First-principles data

According to LDA, Al4P3N (P-43m) has an alloy formation enthalpy from the F-43m parent compounds AlP and AlN of 181.6 meV per atom.

At the GW (G0W0@PBE) level, zinc blende beryllium sulfide (F-43m, no. 216) (+0.8% uniaxial deformation along [111]) shows a computed minimum direct band gap of 7.268 eV.